[transition-state theory on rev-vdW-DF2//r2SCAN+rVV10 (no better than guessing on published processes)] Si(100) (bare, buckled dimers, p(2×2)) vs. Al2O3 (amorphous, 7.2 OH nm⁻²), initial uptake of GeCl4 with no inhibitor, at 10 Pa precursor (remark: this method missed its lab check on sticking probabilities; first steps on ideal surfaces, not a film's selectivity; one patch of a glass that a learned potential made; the slab has a lower form; this approach missed its lab check on selectivity; uptake on bare Si may be too low): log₁₀ of the uptake rate on bare Si relative to that on Al2O3 (T = 400 °C) = -0.1, log₁₀ of the uptake rate on bare Si relative to that on Al2O3 (T = 500 °C) = 0.1, log₁₀ of the uptake rate on bare Si relative to that on Al2O3 (T = 600 °C) = 0.2